First-principles data

A (10-10) surface slab of potassium aluminum fluoride K₂AlF₆ (thickness: approx. 10 Å, indexing: ordered cell, substitution: Rb for outermost K) was studied in DFT-PBEsol, where its DOS near E_F (about ±0.2 eV) equals 1.534 states/eV per atom.